DFT results

crystal; symmetry; system; theory; remark; result
TiO2 (amorphous); -; one H2O molecule, energetically preferred site in one glass model, centered 2.31 Å from the nearest atom of the unperturbed network, closest approach H–O at 1.58 Å, guest at rest; r²SCAN+rVV10; "a learned potential made the glass; for the intact gas, which may also react with the glass"; "7th largest harmonic wavenumber of the guest species with the host immobilized 400 1/cm; 8th largest harmonic wavenumber of the guest species with the host immobilized 300 1/cm; 9th largest harmonic wavenumber of the guest species with the host immobilized 250 1/cm"
pair of neutral O and Ar atoms in vacuum; -; lowest electronic state found, relative to the separated-atom limit; scalar-relativistic MP2; not checked against measurements; "interatomic potential at 2.4 Å 0.228 eV; interatomic potential at 2.6 Å 0.089 eV; interatomic potential at 2.8 Å 0.027 eV"
pristine wurtzite ZnO(10-10); -; "surface O atom (bonded to 4 Zn; 1.0 Å below the surface's top heavy atom; one of 8 alike)"; r²SCAN on r²SCAN+rVV10 geometries; -; "atoms-in-molecules (AIM) charge on O in the ground state -1.25 e; final-state Bader charge of O, including the core-hole charge -0.80 e"
decomposition of adsorbed CCC to adsorbed C2 and adsorbed atomic carbon on Si-terminated NbSi2(10-12); -; -; harmonic transition-state theory on rev-vdW-DF2; "this method missed its lab check on barriers; the surface itself rearranges; the saddle has no imaginary mode on a rigid slab; the barrier may be too low, as DFT didn't follow the whole path"; "decadic logarithm of the forward rate coefficient in s⁻¹ at 200 °C -8.3; decadic logarithm of the forward rate coefficient in s⁻¹ at 300 °C -4.6; decadic logarithm of the forward rate coefficient in s⁻¹ at 400 °C -2.0"
monoclinic HfO2; P2_1/c; hydrogen interstitial complexed with a nitrogen interstitial, spin magnetic moments of 0 and 1 μB in charge states 0 and -1, respectively; HSE06; "one charge is never the lowest (negative U); such values missed their lab check"; "lattice relaxation energy in charge state 0, starting from the relaxed structure of charge state -1 2.94 eV; dimensionless Huang–Rhys coupling constant S for the defect relaxing in charge state 0 from its charge -1 geometry 51; effective vibrational energy ħΩ of the charge 0 state along the 0/-1 configuration coordinate 56 meV; effective vibrational energy ħΩ of the charge -1 state along the 0/-1 configuration coordinate 39 meV"
the asymmetric 60° grain boundary (1 2 0)/(-1 5 0) in C54 TiSi2; -; with a the shortest axis and c the longest; PBEsol; not checked against measurements; EGB 0.95 J/m^2
the gas-phase ion-pair formation e⁻ + BF3(py) → BF2(py)⁺ + F⁻ + e⁻; -; py: pyridine; PBE0-D3(BJ)//ωB97X-D3(BJ); not checked against measurements; thermodynamic threshold energy at 0 K 8.39 eV
gas-phase abstraction Ir(acac)(cod) + OH → Ir(cyclo[CH2CH2CHCHCH2CHCHCH])(acac) + H2O; -; acac: acetylacetonate, cod: 1,5-cyclooctadiene; ωB97X-D3(BJ); -; "ΔS‡(298 K, 1 bar) relative to separated reactants on the doublet surface -135.1 J/(mol K); ZPE(TS) − ΣZPE(isolated reactants) for the doublet path -2.7 kJ/mol"